First-principles data

| Crystal | Space group | Functional | Volume [Å³ per atom] |
|---|---|---|---|
| Cd$_{2}$ZnS$_{2}$Te | P3m1 | DFT-PBEsol | 25.8 |